Computed values

NaSnN (space group #186); rev-vdW-DF2; formation energy per atom -0.18 eV per atom
Ni$_3$Ga (space group #225), spin-paired calculation; DFT-r2SCAN; formation energy per atom -0.22 eV per atom
HfAuIn (space group #216); DFT-PBE; mass density 11.97 g cm⁻³; atomisation energy per atom 4.32 eV per atom
Sr$_2$Co$_2$O$_5$ (space group #4); DFT-r2SCAN; magnetic moment 0.00 μ_B/atom
ordered Rb$_{0.5}$Na$_{2.5}$As (space group #156); DFT-HSE06; computed direct band gap 0.44 eV
Fe$_2$OCl$_4$ (space group #36); r2SCAN+U+rVV10; cell volume per atom 21.0 Å³ per atom
KAlO$_2$ (space group #33); DFT-HSE06; computed direct band gap 5.67 eV
Cs2Cd3Te4 (space group Ibam); DFT-HSE06; computed bandgap energy 2.45 eV [experiment: band gap = 2.45 eV (direct)]
Ag$_2$MnO$_2$ (space group #166); r2SCAN+rVV10; largest atom-resolved magnetic moment 2.97 μB; volume magnetization μ$_{0M}$ 0.00 T; magnitude of the spin polarization at the Fermi level 0.0 %; E(lowest non-FM order) − E(FM) -53 meV per magnetic atom
Cu$_3$TeS$_3$Cl (space group #160); DFT-PBE; mass density 4.53 g cm⁻³; formation energy with respect to competing phases 28 meV/atom; atomisation energy per atom 3.18 eV per atom
Cs$_2$SnI$_2$Br$_4$ (space group #136); r2SCAN+rVV10; cell volume per atom 37.8 Å³ per atom
Rh$_2$Be$_{17}$ (space group #187); DFT-PBE; formation energy per atom -0.26 eV per atom
Rb$_2$ZrF$_6$ (space group #225); r2SCAN0; computed direct band gap 10.75 eV; mass density 3.66 g cm⁻³; formation energy with respect to competing phases 66 meV/atom
RhCuGe (space group #62); DFT-r2SCAN; K$_0$ 181 GPa
Ra$_2$BaBr$_6$ (space group #189); r2SCAN+rVV10; cell volume per atom 34.9 Å³ per atom
Ca$_2$Al$_2$(B$_2$O$_5$)(BO$_3$)$_2$ (space group #2), start: r²SCAN; G0W0@r2SCAN; lowest direct r2SCAN+G0W0 bandgap 8.88 eV; r2SCAN-based G0W0 direct–fundamental gap difference 0.19 eV